[RPBE on r2SCAN+rVV10 geometries] Co(0001)/w-ZnO(0001)/Co(0001) junction in short circuit, N = 8 cation planes, hexagonal close-packed Co strained to the film, sharp interfaces, monodomain (remark: not checked against measurements; an electrode reconstructed; carriers spilled into the film in r2SCAN+rVV10, so barriers and fields reflect a pinned band edge, not the interface): out-of-plane electric field in the film (negative if it opposes the polarization) = 4.5 MV/cm
[r2SCAN+rVV10] non-crystalline GeS₂, one N2 molecule, static, min.-energy site, 1 cell, d(center–nearest atom) = 3.32 Å in pristine glass, min. contact d(N···S) = 3.13 Å (remark: a learned potential made the glass): harmonic wavenumber of the guest with the glass held still (highest mode) = 2490 cm-1, harmonic wavenumber of the guest with the glass held still (2nd highest mode) = 130 cm-1, harmonic wavenumber of the guest with the glass held still (3rd highest mode) = 100 cm-1, harmonic wavenumber of the guest with the glass held still (4th highest mode) = 80 cm-1, harmonic wavenumber of the guest with the glass held still (5th highest mode) = 70 cm-1, harmonic wavenumber of the guest with the glass held still (6th highest mode) = 50 cm-1
[RPBE//rev-vdW-DF2] elementary reaction Hf(N(CH₃)₂)3(ad) → Hf(N(CH₃)₂)2(ad) + N(CH₃)₂(ad) on HfN(100) (Hf/N-terminated) (remark: this method puts whole depositions too far uphill): reaction energy (each species adsorbed separately) = 0.14 eV
[rev-vdW-DF2] aminated m-HfO₂(001) carrying 3.8 μ2-NH₂ and 3.8 μ2-OH per nm², band of the O-H stretch of hydrogen-bonded OH bonded to two Hf (the higher in wavenumber of 2 such; one mode per cell) at the reacting site after the step N-H* + HfCl4 → N-HfCl3* + HCl, in-plane cell area of 1.1 nm² (remark: not checked against measurements; the product may have lower forms): infrared intensity (per cell, field normal to the surface) = 0.7 km/mol
[HSE06 on r2SCAN+rVV10 geometries] wurtzite Al0.75Sc0.25N with Si on 6.25% of the cation sites and compensating vacancies on 2.08% of the cation sites, (0001) film at 0% biaxial strain, one quasi-random Al32Sc12Si3N48 cell, uniform polarization reversal through the layered hexagonal structure (remark: not checked against measurements): switching barrier = 284.9 meV per formula unit
[PBE0-D3(BJ)//ωB97X-D3(BJ)] the gas-phase protolysis NbF5 + CH3SH → Nb(CH3S)F4 + HF (remark: the same calculation in ωB97M-V missed its lab check on transition metals' reaction enthalpies): reaction enthalpy at 298 K = 47.2 kJ/mol
[B3LYP-D4/C-PCM] the second intermediate in the aqueous cleavage of the Si-N bond of SiF3-N(SiH3)2 (a cluster model of silicon nitride) by HF2⁻, no further explicit waters, etchant at 1 mol/L, associative path; at this point: adduct: Si-N distance (bond to the leaving group) = 2.038 Å
[LAK ΔSCF on r2SCAN geometries] In-Ga-Zn oxide (amorphous, 1:3:6 metal atomic ratio), pristine, quenched model 5 (remark: such values missed their lab check; a learned potential made the glass): change in the mean binding-energy difference O 1s less In 3d (relative to crystalline In2O3) = 0.24 eV, change in the mean binding-energy difference O 1s less Ga 2p (relative to crystalline β-Ga2O3) = -0.27 eV, change in the mean binding-energy difference O 1s less Zn 2p (relative to crystalline ZnO) = -0.27 eV
[HSE] P-vacancy defect near the interface of a pseudomorphically strained In₀.₅Ga₀.₅P epilayer on GaAs(001), distance into In₀.₅Ga₀.₅P from interface 1: 3.5 Å, first coordination shell of 2 Ga and 2 In (remark: one site in one model; includes a wider rearrangement of the stack; this method missed its lab check): effective correlation energy U (charge -1) = 0.52 eV
[r2SCAN ΔSCF on r2SCAN+rVV10 geometries] O(2×2)/Ru(0001) surface with hcp-site O at 1/4 ML coverage, S atom (bonded to 2 O, and to 2 Ru of the surface) of intact adsorbed SO2, coverage = 0.99/nm2 (remark: not checked against measurements): core-level S 2p3/2 binding-energy shift (relative to S bonded to 2 O in gaseous SO2, after adding the adsorbate-free surface's work function) = -4.66 eV, initial-state part of the S 2p3/2 shift (relative to S bonded to 2 O in gaseous SO2, after adding the adsorbate-free surface's work function) = -0.25 eV, final-state (screening) part of the S 2p3/2 shift (relative to S bonded to 2 O in gaseous SO2, after adding the adsorbate-free surface's work function) = -4.41 eV
[r2SCAN ΔSCF on r2SCAN+rVV10 geometries] clean GaN(10-10) slab, C atom (bonded to O and Mo, and to N of the surface) of intact adsorbed Mo(CO)6, coverage = 1.01/nm2 (remark: not checked against measurements; less sure, as electrons probably drifted into a level that the hole pulls down): core-level C 1s binding-energy shift (relative to C bonded to O and Mo in gaseous hexacarbonylmolybdenum) = -1.67 eV, final-state (screening) part of the C 1s shift (relative to C bonded to O and Mo in gaseous hexacarbonylmolybdenum) = -2.01 eV
[rev-vdW-DF2] atomic Cl adsorbed on Al/Ir-terminated IrAl(110) precovered with 7.8 Cl per nm², 1.02 nm² cell (remark: this method missed its lab check on clean surfaces; the layer rearranges into a higher form than its reference, and a lower one may exist): adsorption energy (negative if bound) = -2.14 eV, change in adsorption energy from the clean surface (positive if weaker) = 1.16 eV
[TASK on r2SCAN+rVV10 geometries] a shorted capacitor of polar (Pca21) HfO2 (001) between N-ended TiN(111) electrodes, 8 cation planes thick, rock-salt TiN strained to fit the film, abrupt single-domain model, polarization counted from cubic fluorite (remark: the same calculation in r2SCAN+rVV10 missed its lab check; an electrode reconstructed; includes any change in the interface's bonding): change in the electron barrier on polarization switching (pointing away from the electrode minus toward it) = -2.04 eV
[r2SCAN on r2SCAN+rVV10 geometries] bare Si₀.₅Ge₀.₅(100) in the p(2×2) buckled-dimer reconstruction, intact adsorbed H2S, coverage = 0.82/nm2 (remark: one random arrangement of the alloy; at best metastable, as a reacted form is lower): shift of the vacuum level by the adsorbate (relative to the adsorbate-free surface) = -0.41 eV
[r2SCAN ΔSCF] GaAs, Sc-on-Ga substitution, charge 0, atom: Ga with 4 As at 2.44 to 2.46 Å, 4.0 Å from the defect (remark: such values missed their lab check, which had only other elements; one k-point can split like atoms by about 0.3 eV): core-level Ga 2p binding-energy shift (relative to the perfect crystal) = 0.00 eV, initial-state part of the Ga 2p shift (relative to the perfect crystal) = 0.01 eV, final-state (screening) part of the Ga 2p shift (relative to the perfect crystal) = -0.01 eV
[LAK on r2SCAN geometries] In-Ga-Zn oxide (amorphous, 3:2:1 metal atomic ratio), Ga atom (bonded to 4 O; 3.25 Å from the defect) at an O vacancy holding one H (charge -1; as H on metal; the missing O was bonded to 1 In, 1 Ga and 1 Zn; nearest metals Zn at 1.9 Å, Ga at 1.9 Å, In at 2.2 Å, Ga at 3.2 Å and In at 3.7 Å) (remark: such values missed their lab check; a learned potential made the glass; metals trap two of the electrons, and in HSE06 such forms are almost never as stable as charge +1; the sign means little, as η is near 1): quadrupole coupling C_Q of ⁷¹Ga = 19.5 MHz